DFT results

When Cr3S4 in I41/amd is calculated with r²SCAN with spin-orbit coupling in second variation, the orbital moment of the most magnetic atom in r2SCAN is -0.026 μB. When Ta2MnB4 in Immm is calculated with r²SCAN with spin-orbit coupling in second variation, the orbital moment of the most magnetic atom in r2SCAN is 0.067 μB. We ran r²SCAN with spin-orbit coupling in second variation on CoCr₃CuTe₆ in P312 and found that its orbital moment of the most magnetic atom in r2SCAN is 0.001 μB. We ran r²SCAN with spin-orbit coupling in second variation on FeMnPt₂ in P4/mmm and found that its orbital moment of the most magnetic atom in r2SCAN is 0.022 μB.